First-principles data

MnFe5Ni6 (#12) by DFT (PBEsol) => volume 10.8 Å³/atom
NiAg2Cu5 (Pmmm), neutral Ni vacancy, 32-atom cell, from the pure elements by DFT (PBEsol) => formation energy 1.27 eV
Sc2RuBi (110) surface (#123), 4.6 Å film by EV93 => density of states within about 0.2 eV of the Fermi level 0.821 states/eV per atom
Ti3Sb (#223), substitutional phosphorus impurity at the antimony site, 1 in 8 by DFT (r2SCAN) => lattice constant a 5.174 Å, mean distance from the doped site to its 12 nearest neighbours 2.743 Å, change in volume per atom -1.918 %
ordered Co3Ga2Sn1.5Ge0.5 (#5) by PET-OMat-S (machine-learned potential) => bulk modulus 121 GPa
4Hb-tantalum disulfide, substitutional antimony impurity at the sulfur site (site 1 of 2), 1 in 24 by rVV10 => substitution energy 2.27 eV
Ba2SnSiS6 (C2) by MACE-MPA-0 (machine-learned potential) => shear modulus (Hill average) 10.02 GPa, Young's modulus (Hill average) 26.70 GPa, highest zone-centre vibration of the computed cell 530.1 cm⁻¹, Poisson's ratio (Hill average) 0.333, longitudinal speed of sound in a polycrystal 3.327 km/s, transverse speed of sound in a polycrystal 1.666 km/s
mercury sulfide (110) surface (#136), 12.7 Å film by HSEsol+SOC => calculated band gap 1.22 eV [measured: bulk HgS (P3121): band gap 2.0 eV (red form)]
RbZn2BO3Br2 (R32), Ga substituting for Zn, 1 in 8 by DFT-LDA (remark: doubtful: it includes the strain energy of another functional's geometry) => substitution energy 1.44 eV
SrIrNiZn, (11-20) surface slab, about 8 Å thick, with Co for the outermost Ir by hybrid DFT (HSE06) => magnetic moment 0.38 μB/atom
Ir2Rh9Pt (#123), neutral rhodium monovacancy (site 4 of 4), 48-atom cell, from the pure elements by BLYP (remark: doubtful: it includes the strain energy of another functional's geometry) => formation energy 0.37 eV
ordered Si0.5Ge0.25Sn0.25 (#160), substitutional antimony impurity at the tin site (site 1 of 2), 1 in 8 by DFT (PBEsol) => density of states within about 0.4 eV of the Fermi level 0.186 states/eV per atom